formula	case	theory	remark	distance of closest approach (at 1 eV) [Å]	distance of closest approach (at 3 eV) [Å]	distance of closest approach (at 10 eV) [Å]	distance of closest approach (at 30 eV) [Å]	distance of closest approach (at 100 eV) [Å]	distance of closest approach (at 300 eV) [Å]
an isolated pair of neutral Se and Xe atoms	lowest electronic state found, head-on collision, by centre-of-mass energy	scalar-relativistic CCSD(T)	not checked against measurements	2.414	2.086	1.799	1.527	1.211	0.933